Simulation summary

We ran PBEsol (partly with r2SCAN force constants) + T-matrix and Boltzmann transport on Sn on Zr's site in monoclinic ZrO2 in P21/c (neutral, averaged over directions) (remark: the same calculation in r2SCAN missed its lab check; the host's anharmonic force constants fit less well than usual) and found that its threshold defect concentration (lowering the lattice thermal conductivity at 300 K by 10%) is 1.9e+20 cm⁻³.

When the point defect K_Si in 3C-SiC in F-43m (charge +1, 2 unpaired electrons, no free-carrier scattering, 1e20 defects/cm³) is calculated with PBEsol (partly with r2SCAN force constants) + T-matrix and Boltzmann transport (remark: the same calculation in r2SCAN missed its lab check on dopants that give free carriers; the defect's scattering is probably a little low; leaves out scattering by the defect's spin or reorientation), the mean phonon-defect scattering rate from the force-constant change alone (2 THz) is 1.7 ns⁻¹, the mean phonon-defect scattering rate from the force-constant change alone (3 THz) is 33 ns⁻¹, the mean phonon-defect scattering rate from the force-constant change alone (4 THz) is 160 ns⁻¹, the mean phonon-defect scattering rate from the force-constant change alone (6 THz) is 120 ns⁻¹, the mean phonon-defect scattering rate from the force-constant change alone (8 THz) is 140 ns⁻¹ and the mean phonon-defect scattering rate from the force-constant change alone (12 THz) is 100 ns⁻¹.

We ran PBE0-D3(BJ)/SMD//B3LYP-D4 on the aqueous reaction HF + InCl2(PH2)(H2O) → PH3 + InFCl2(H2O) (undissociated molecules at 1 mol/L in pure water, no explicit solvent) (remark: checked against only a few measurements; the continuum hydrates HF too weakly) and found that its Gibbs energy of reaction at 25 °C is 8.3 kJ/mol.

We ran r2SCAN+rVV10 on Ca-Ti co-doped wurtzite GaN with 16.7% Ca and 16.7% Ti on the cation sites ((0001) film at -2% biaxial strain, one quasi-random Ga32Ca8Ti8N48 cell) and found that its effective coordination number of Ga is 3.9, its mean bond length of Ga is 1.941 Å, its effective coordination number of Ca is 4.0, its mean bond length of Ca is 2.258 Å, its effective coordination number of Ti is 3.9 and its mean bond length of Ti is 1.914 Å.

We ran r2SCAN+rVV10 on rescaled rev-vdW-DF2 geometries on one P-for-Sc substitution 4.8 Å deep in ScSi(010) with Sc termination (axes c < a < b, P relaxes off the site) (remark: the same calculation in rev-vdW-DF2 missed its lab check on pure metals) and found that its substitution energy (P taken from gaseous PH3 minus 3/2 H2, Sc returned to solid Sc) is 2.98 eV.

When the gas-phase reaction Cu(hfac)(cod) → Cu(cod) + hfac (cod: 1,5-cyclooctadiene, hfac: hexafluoroacetylacetonate) is calculated with rev-vdW-DF2//PBE0-D3(BJ) (remark: not checked against measurements), the reaction enthalpy at 298 K is 492.0 kJ/mol.

When an H atom (neighbours Zn at 1.79 Å (which has 4 O), Ga at 1.95 Å (5 O); nearest O at 2.37 and 2.49 Å) at interstitial H (charge 0; as H on metal; nearest metals Zn at 1.8 Å, Ga at 1.9 Å, Ga at 2.8 Å, Ga at 2.8 Å and Zn at 3.1 Å) in amorphous multicomponent oxide with In, Ga and Zn cations in a mole ratio of 1:3:2 is calculated with HSE06 on r2SCAN geometries (remark: a learned potential made the glass; this form is never the stable one in HSE06), the net s spin on the atom (in its PAW sphere) is 0.223 electrons.

When the reaction MoCl5 → MoCl4* + Cl* at a full inhibitor layer of 3-hexyne (bound by hexyne + H* → C6H11*; 2.5 per nm²) on amorphous HfO2 with 6.7 OH per nm² (1.19 nm² cell) is calculated with optB88-vdW//r2SCAN+rVV10 (remark: not checked against measurements; an unconfirmed saddle; includes a rearrangement of the surface; one patch of a glass that a learned potential made), the transition-state energy (relative to the separated reactants) is -0.01 eV and the shift of the transition-state energy by the inhibitor (inhibited less uninhibited surface, each at its best site) is 2.36 eV.

When the reaction O-H* + Hf(MeCp)2Me2 → O-Hf(MeCp)2Me* + CH4 (Hf(MeCp)2Me2 = dimethylbis(methylcyclopentadienyl)hafnium) at a full inhibitor layer of acetic acid (bound by AcOH + OH* → C2H3O2* + H2O; 3.4 per nm²), less one molecule per cell, on amorphous SiO2 with 4.1 OH per nm² (1.45 nm² cell, gas at 10 Pa) is calculated with transition-state theory on HSE06-D3(BJ)//r2SCAN+rVV10 (remark: not checked against measurements; one patch of a glass that a learned potential made; the separated products may be too high; the slab has a lower form; with estimated vibrations), the Arrhenius activation energy of desorption of the gaseous product (250 °C) is 0.12 eV and the log10 of the rate constant of desorption of the gaseous product in s⁻¹ (250 °C) is 11.8.

We ran LDA on anatase TiO2:Ga,P (1 Ga and 1 P at Ti sites, 16-formula-unit cell) (lowest arrangement found, stress-free, space group P1, the ideal anatase cell's axes a ≤ b) (remark: the same calculation in r2SCAN+rVV10 missed its lab check; the cell is polar, so this may be a frozen ferroelectric's response) and found that its soft-mode frequency along a is 253 cm-1, its soft-mode frequency along b is 245 cm-1, its soft-mode frequency along c is 326 cm-1, its soft-mode share of the ionic permittivity along a is 0.16, its soft-mode share of the ionic permittivity along b is 0.30 and its soft-mode share of the ionic permittivity along c is 0.11.

We ran r2SCAN on an O atom (bonded to 3 In and 1 Zn; 2.79 Å from the defect) at an O vacancy holding one H (charge +1; as H on metal; the missing O was bonded to 3 In and 1 Zn; nearest metals In at 2.1 Å, In at 2.2 Å, Zn at 2.4 Å, In at 2.8 Å and In at 3.4 Å) in amorphous In-Ga-Zn oxide (In:Ga:Zn = 10:1:1) (remark: not checked against measurements; a learned potential made the glass; without the cell's charged background, about 0.2 eV higher per unit of positive charge; with the core hole its sign may differ) and found that its initial-state O 1s binding-energy shift (relative to its element's mean in the defect-free film) is 0.02 eV and its initial-state O 1s binding-energy shift (relative to the same atom without the defect) is 0.30 eV.

We ran ωB97M-V//ωB97X-D3(BJ) on gaseous ReOF2 (name: difluorooxorhenium) (remark: not checked against measurements; spin-contaminated) and found that its vertical electron affinity is 1.37 eV.

We ran r2SCAN+rVV10 on HF/SrO-terminated tetragonal SrTiO3(001) (clean) (coverage 0.83 per nm², reacted: split into F (on Sr) and H (on O), 1 F-H bond opened) (remark: not checked against measurements; the real surface's reconstruction is left out) and found that its reactive adsorption energy from the gas (negative if exothermic) is -2.32 eV.

When H interstitial near the Si(110) interface with SiO2 (0.0 Å into the Si from interface 2, bonded to 1 O at charge +1, bonded to 1 Si at charge -1) is calculated with TASK (remark: one site in one model; a metastable level in HSE06; a charge may be bound only by the small cell; its depth differs with its charge; the same calculation in HSE06 missed its lab check), the transition level above valence band of Si (+1/0) is 0.64 eV.

We ran harmonic transition-state theory on r2SCAN+rVV10//rev-vdW-DF2 on the elementary step cyclo[C(C(CH)(CH3))CHCHC(CH2)CHCH]* -> cyclo[C(C(C)(CH3))CHCHC(CH2)CHCH]* + H* on the Ru(10-11) surface (remark: the same calculation in rev-vdW-DF2 missed its lab check on barriers) and found that its log10 of the forward rate constant in s⁻¹ (200 °C) is 9.6, its log10 of the forward rate constant in s⁻¹ (300 °C) is 10.2, its log10 of the forward rate constant in s⁻¹ (400 °C) is 10.6 and its log10 of the backward rate constant in s⁻¹ (300 °C, per site at unit coverages) is 6.0.

When the point defect Cu_i in alpha-Al2O3 in R-3c (charge +2, spin 1/2, about Ci symmetry, nucleus: O with 4 Al at 1.84 to 2.00 Å, 4.61 Å from the atom with the most spin, mean of 4 alike) is calculated with PBEsol on HSE06 geometries, the isotropic ¹⁷O hyperfine coupling a is -1.11 MHz, the axial ¹⁷O hyperfine coupling b (A∥ = a + 2b) is -0.94 MHz, the quadrupole coupling eQVzz/h of ¹⁷O is 2.27 MHz and the net spin on the atom (in its Voronoi cell) is 0.005 electrons.

When Co on Pt's site in Pt in Fm-3m is calculated with PBEsol (remark: this method missed its lab check), the change in formation energy at a hydrostatic volume change of -1.5% is -98 meV, the change in formation energy at a hydrostatic volume change of +1.5% is 89 meV, the change in formation energy at -2% biaxial strain in the (111) plane is -90 meV, the change in formation energy at +2% biaxial strain in the (111) plane is 108 meV, the change in formation energy at -1% strain under uniaxial stress along [100] is -11 meV and the change in formation energy at +1% strain under uniaxial stress along [100] is 11 meV.

We ran HSE06 on r2SCAN geometries on an O atom (bonded to 2 In and 1 Zn; 3.98 Å from the defect) at interstitial H (charge -1; as H on metal; nearest metals Zn at 1.8 Å, In at 1.9 Å, Zn at 2.9 Å, Ga at 3.0 Å and Zn at 3.2 Å) in amorphous multicomponent oxide with In, Ga and Zn cations in a mole ratio of 1:1:2 (remark: such values missed their lab check; a learned potential made the glass; usually not the lowest form at this charge) and found that its quadrupole coupling C_Q of ¹⁷O is 4.16 MHz.

When gaseous OsOF (name: fluorooxoosmium) is calculated with r2SCAN-D4//ωB97X-D3(BJ) (remark: not checked against measurements), the vertical ionization energy is 9.25 eV, the vertical electron affinity is 2.75 eV, the adiabatic electron affinity is 2.80 eV and the anion vertical detachment energy is 2.84 eV.

We ran a collision-limit estimate on CCSD(T)//PBE0-D3(BJ) on the gas-phase reaction Te(NCO)2 → Te(NCO) + NCO (remark: not checked against measurements) and found that its log10 of an upper bound on the high-pressure rate constant in s⁻¹ (200 °C) is -9.0, its log10 of an upper bound on the high-pressure rate constant in s⁻¹ (300 °C) is -4.3 and its log10 of an upper bound on the high-pressure rate constant in s⁻¹ (400 °C) is -0.9.

We ran PBEsol + Boltzmann transport with a constant relaxation time on Hf2S in P6_3/mmc (r2SCAN structure) (remark: the same calculation in r2SCAN missed its lab check on Hall coefficients for a constant mean free path) and found that its ordinary weak-field Hall coefficient at 295 K (negative if electron-like) (field along a) is -14.4 ×10⁻¹⁰ m³/C, its ordinary weak-field Hall coefficient at 295 K (negative if electron-like) (field along c) is 0.373 ×10⁻¹⁰ m³/C and its ordinary weak-field Hall coefficient at 295 K (negative if electron-like) (averaged over directions) is -9.51 ×10⁻¹⁰ m³/C.

When dissociation of adsorbed SiHBr into SiBr* and H* on Si-terminated C54 TiSi2(111) is calculated with harmonic transition-state theory on optB88-vdW//rev-vdW-DF2 (remark: the same calculation in rev-vdW-DF2 missed its lab check on barriers), the log10 of the forward rate constant in s⁻¹ (200 °C) is 7.0, the log10 of the forward rate constant in s⁻¹ (300 °C) is 8.1, the log10 of the forward rate constant in s⁻¹ (400 °C) is 8.8 and the log10 of the backward rate constant in s⁻¹ (300 °C, per site at unit coverages) is 9.3.

We ran B3LYP-D4/C-PCM on the fourth transition state in the aqueous cleavage of the Si-N bond of Si(OH)3-NHSiH3 (a cluster model of silicon nitride) by HO2⁻ (keeping its O-O bond) (3 further explicit waters, etchant at 1 mol/L, associative path; at this point: Si-N breaks) and found that its Si-N distance (bond to the leaving group) is 2.392 Å and its magnitude of the imaginary frequency is 177 cm-1.

We ran transition-state theory on HSE06-D3(BJ)//r2SCAN+rVV10 on the reaction [C2H3O2]H* + HfCl4 → [C2H3O2]HfCl3* + HCl at a full inhibitor layer of acetic acid (bound by AcOH + OH* → C2H3O2* + H2O; 3.9 per nm²) on amorphous Ta2O5 surface bearing 4.7 OH groups per nm² (1.27 nm² cell, gas at 10 Pa) (remark: not checked against measurements; an unconfirmed saddle; one patch of a glass that a learned potential made; the slab has a lower form; with estimated vibrations) and found that its log10 of the net rate per site in s⁻¹, ignoring competing reactions (150 °C) is -4.3, its log10 of the net rate per site in s⁻¹, ignoring competing reactions (250 °C) is -1.0 and its log10 of the net rate per site in s⁻¹, ignoring competing reactions (350 °C) is 1.3.